We ran PBEsol on r2SCAN geometries on the coherent twin boundary with (111) as the twin plane in gallium arsenide (GaAs) (space group #216) (rotational twin, free-hole concentration 2×10²⁰ cm⁻³) (remark: not checked against measurements) and found that its fault energy per unit area is 22.4 mJ/m². We ran r²SCAN on the four-layer cubic inclusion on (0001) in scandium (Sc) (space group #194) (for the pair of bounding faces) (remark: not checked against measurements) and found that its fault energy per unit area is 403 mJ/m² and its unrelaxed fault energy is 424 mJ/m².